compound; space group; method; remark; result
Cs₆CdZnBr₁₀ (cesium cadmium zinc bromide); I4̄2m, No. 121; PET-OMAD-S (machine-learned potential); -; wavenumber of the lowest-lying optical phonon at the Brillouin zone centre (negative if imaginary) 21.21 cm^-1
Li₆NiCl₈ (lithium nickel chloride); Fm3̄m, No. 225; MACE-MPA-0 (machine-learned potential); -; "polycrystalline longitudinal elastic wave velocity v_l 4.902 km s⁻¹; polycrystalline transverse sound velocity 2.764 km s⁻¹; elastic Debye temperature θ_D 348.2 K"
hafnium silicate (HfSiO₄); F4̄3m, No. 216; DFT (PBEsol); doubtful; directionally averaged hole effective mass (harmonic mean) 1.944 m₀
PZT 50/50 (Pb₂ZrTiO₆); P4mm, No. 99; HSE06 hybrid DFT; -; calculated energy gap 3.79 eV